DFT results

LAK run on In2AuPd5 (space group #139) (remark: doubtful) finished: average DOS within approximately ±0.4 eV of the Fermi level = 0.397 states/eV per atom
SevenNet-0 (machine-learned potential) run on InBi4Se7 (space group P-3m1), neutral In interstitial, 36-atom cell, from the pure elements (remark: doubtful: it includes the strain energy of another functional's geometry) finished: energy of formation = 0.81 eV
PBEsol+DMFT run on Ti3RuCu2 (space group P4/mmm) finished: largest paramagnetic-state d-shell local moment at long times = 0.632 μB, largest instantaneous d-shell magnetic moment = 1.750 μB
SG4 run on Au2RhSc (100) surface (space group #119), 6.1 Å film finished: computed bandgap = 0.00 eV